Calculated properties

Task: estimate the PET-OMat-S (machine-learned potential) result for Sn substituting for As (site 5 of 5) in GaAl5As5Sb (Pm) (1 in 20).
Answer: substitutional energy 1.89 eV

Task: estimate the WC result for a chlorine-on-oxygen substitution in beta-lead(IV) oxide (#136) (1 in 16) (remark: doubtful: it includes the strain energy of another functional's geometry).
Answer: substitutional energy 0.20 eV

Task: estimate the DFT-r2SCAN result for Nb substituting for Hf in HfZr2MoN4 (P3m1) (1 in 4).
Answer: substitutional energy 0.85 eV

Q: What does DFT-HSE06 give for Pt substituting for Ni in RhNiCu2Al4 (C2) (1 in 4)?
A: The substitutional energy is -0.85 eV.

Task: estimate the vdW-DF2 result for a germanium-on-gallium substitution (site 2 of 2) in indium gallium antimonide (In₄Ga₃Sb₇) (#119) (1 in 6) (remark: doubtful: it includes the strain energy of another functional's geometry).
Answer: substitutional energy 0.65 eV

Q: What does optB86b-vdW give for a zinc-on-iron substitution in L21 FeCo₂Ga (1 in 8) (remark: doubtful: it includes the strain energy of another functional's geometry)?
A: The substitutional energy is 0.28 eV.

Task: estimate the DFT-HSE06 result for an antimony-on-aluminum substitution in CaTi2O4-type magnesium aluminum oxide (1 in 12).
Answer: substitutional energy 8.52 eV

Q: What does DFT-HSE06 give for an antimony-on-zinc substitution in wurtzite-stannite Ag₂ZnGeS₄ (1 in 4) (remark: doubtful: it includes the strain energy of another functional's geometry)?
A: The substitutional energy is 3.13 eV.

Q: What does DFT-PBEsol give for a chlorine-on-sulfur substitution (next to 2 Al) in actinium aluminum sulfide (AcAlS₃) (#12) (1 in 18)?
A: The substitutional energy is 0.93 eV.

Task: estimate the DFT-PBEsol result for a selenium-on-antimony substitution (site 1 of 2) in In4 P3 Sb1 (#1) (1 in 4) (remark: doubtful).
Answer: substitutional energy -0.56 eV

Task: estimate the rev-vdW-DF2 result for Si substituting for Al in Ca2GaAl (Cmcm) (1 in 8) (remark: doubtful: it includes the strain energy of another functional's geometry).
Answer: substitutional energy 0.15 eV

Task: estimate the BEEF-vdW result for a niobium-on-chromium substitution (8-fold site) in B1 Cr5 Si3 (#193) (1 in 20) (remark: doubtful: it includes the strain energy of another functional's geometry).
Answer: substitutional energy 0.69 eV